rVV10 run on In3GaSe2S2 in R3m (remark: without LO-TO splitting) finished: top zone-centre optical mode = 270 1/cm
DFT (PBEsol) run on WNbCSn in P-6m2 finished: DOS within ~0.2 eV of EF = 0.650 states/eV per atom, VRH shear modulus G = 66.07 GPa, VRH-averaged elastic modulus E = 177.8 GPa, elastic constant C11 = 279.8 GPa, elastic constant C12 = 142.9 GPa, elastic constant C13 = 147.3 GPa